First-principles data

formula & system & theory & remark & result \\
\hline
clean Rh(111) surface & Cl atom (bonded to 3 Rh of the surface) of reacted NbCl5 (split into Cl4Nb (on Rh) and Cl (on Rh)), areal coverage of 1.01 per square nanometer & r2SCAN+rVV10 & other products may be lower & d$_{min}$(Cl_ads–Rh_surf) 2.37 angstrom; maximum bond length r$_{max}$(Cl–Rh_surf) 2.45 angstrom; z − z(top heavy atom of the adsorbate-free surface) 1.8 angstrom \\
gas-phase ion-pair formation e⁻ + P(iPr)Cl2 → P(iPr)Cl⁺ + Cl⁻ + e⁻ & - & ωB97M-V//ωB97X-D3(BJ) & not checked against measurements & thermodynamic threshold energy at 0 K 7.72 eV \\
CH$_{2}$NC* → CH$_{2}$* + CN* step on the Ni-terminated (100) facet of δ-Ni$_{2}$Si, indexed with b < a < c & - & optB88-vdW//rev-vdW-DF2 & the same calculation in rev-vdW-DF2 missed its lab check & transition-state energy relative to the adsorbed reactant 0.79 eV \\
a-InGaZnO$_{4}$ with OH coverage of 6.9 nm⁻² & C atom (bonded to 3 H and Si; one of 3 alike) of intact adsorbed SiMe3Cl, areal coverage of 0.86 per square nanometer & PBEsol ΔSCF on r2SCAN+rVV10 geometries & its lab check passed, but had no case like this; one small patch, and a learned potential made the glass; the surface is metastable, as it has a lower form; partly dissociated, with a bond stretched by over 18%; at best metastable, as a reacted form is lower & C 1s binding energy (referenced to the vacuum level of the adsorbate-free surface, calibrated to one measured line) 288.71 eV \\
AsCl$_{3}$ on an otherwise clean Cu(111) surface & molecular adsorbate, areal density 1.14 nm⁻² & r2SCAN+rVV10 & at best metastable, as a reacted form is lower in r2SCAN+rVV10 & q$_{ads}$ (Bader, net) -0.20 e; adsorbate-induced work function change 0.21 eV \\
single gas-phase pair of neutral Li and Mo atoms & μ < 0 if Mo is δ−, lowest-energy electronic solution found & scalar-relativistic r2SCAN & - & net electric dipole at a pair distance of 0.1 Å 0.46 D; net electric dipole at a pair distance of 0.125 Å 0.45 D; net electric dipole at a pair distance of 0.15 Å 0.46 D; net electric dipole at a pair distance of 0.2 Å 0.49 D; net electric dipole at a pair distance of 0.25 Å 0.55 D; net electric dipole at a pair distance of 0.3 Å 0.65 D \\
monoclinic (P21/c) Hf$_{0.5}$Zr$_{0.5}$O$_{2}$ with Y on 6.25% and Sc on 6.25% of cation sites and compensating vacancies on 3.12% of O sites & fully relaxed Hf$_{14}$Zr$_{14}$Y$_{2}$Sc$_{2}$O$_{62}$ supercell, one special quasi-random structure & r2SCAN+rVV10 & not checked against measurements & bulk modulus (Voigt–Reuss–Hill average) 202 GPa; G$_{VRH}$ 90 GPa \\
Sc in place of Ga paired with a vacancy of N at the 180° domain wall on (10-10) in wurtzite GaN & the zigzag inversion boundary IDB*, charge +1, defect at (0.333, 0.667, 0) and (0.333, 0.667, -0.5) of the non-polar parent's cell, one defect per 99 Å² of wall, wall moving held flat & HSE06 on r2SCAN+rVV10 geometries & not checked against measurements & domain-wall motion barrier without the defect, for the same wall area 3.425 eV \\